First-principles data

Ti$_3$Nb$_3$HgIn (R3) by GGA-PBEsol → logarithmic average phonon frequency ω$_{log}$ 14.0 meV, λ$_L$ (clean limit) 97 nm, ξ$_{clean}$ 8 nm, relative spread of the superconducting gap Δ$_k$ across the Fermi surface 50 %, λ⟨ω²⟩ 359 meV²